Computed values

Calculations on Al4GaP4Sb [Cm, monoclinic] (-1.5% isotropic strain within the (001) plane) with HSE06@PBE yield a calculated minimum direct band gap of 1.280 eV.